DFT results

Crystal, Space group, Case, Functional, Result
Li1 O3 V1, P21/c, v_O (q = 0), r2SCAN+U, net magnetic moment of the vacancy supercell relative to the pristine supercell 2 μB
Cu3 I2 Se1, Imm2, (031) face, r2SCAN meta-GGA, surface energy γ 0.18 J/m^2
InGa3Te4, I422, -, HSE06 hybrid DFT, calculated minimum direct energy gap 0.20 eV
B3 BeSe, -, -, "the study of doping limits (r2SCAN, against HSE06's band edges)", p-type doping limit relative to the valence band maximum -0.69 eV; n-type dopability limit below the conduction-band minimum (CBM) 0.39 eV